Calculated properties

Q: What does DFT (r2SCAN) give for a Ga atom (bonded to 4 O; 3.24 Å from the defect) at an O vacancy holding two H (charge 0; as two H on metals; the missing O was bonded to 2 Ga and 1 Zn; nearest metals Ga at 1.8 Å, Ga at 2.1 Å, Zn at 2.1 Å, Ga at 3.5 Å and Zn at 3.7 Å) in gallium zinc oxide (amorphous, 1 Ga per 1 Zn) (remark: not checked against measurements; a learned potential made the glass; with the core hole its sign may differ)?
A: The ΔEB(Ga 1s, initial state) with respect to the pristine-film Ga average is 0.16 eV and the Ga 1s BE shift (initial state only, same atom, defective minus pristine) is 0.04 eV.

Q: What does DFT (r2SCAN) give for a Ga atom (with a share of the trapped electrons; neighbours O at 1.91, 1.92, 2.10 and 2.17 Å; nearest metal Ga at 2.40 Å; 4.66 Å from the defect) at interstitial H (charge -1; as a hydroxyl; nearest metals Ga at 2.3 Å, Ga at 2.4 Å, Ga at 2.4 Å, Zn at 2.7 Å and Ga at 3.1 Å) in gallium zinc oxide (amorphous, 5 Ga per 1 Zn) (remark: not checked against measurements; a learned potential made the glass; metals trap two of the electrons; includes a lasting rearrangement of the glass; without the cell's charged background, about 0.2 eV higher per unit of positive charge; with the core hole its sign may differ)?
A: The ΔEB(Ga 1s, initial state) with respect to the pristine-film Ga average is -0.04 eV and the Ga 1s BE shift (initial state only, same atom, defective minus pristine) is -0.66 eV.

Q: What does DFT (r2SCAN) give for a Ga atom (bonded to 4 O; 2.70 Å from the defect) at interstitial H (charge +1; as a hydroxyl; nearest metals Ga at 2.4 Å, Zn at 2.5 Å, Ga at 2.7 Å, Zn at 2.8 Å and In at 2.9 Å) in amorphous In-Ga-Zn oxide (In:Ga:Zn = 1:1:2) (remark: not checked against measurements; a learned potential made the glass; without the cell's charged background, about 0.2 eV higher per unit of positive charge; with the core hole its sign may differ)?
A: The ΔEB(Ga 1s, initial state) with respect to the pristine-film Ga average is 0.04 eV and the Ga 1s BE shift (initial state only, same atom, defective minus pristine) is 0.17 eV.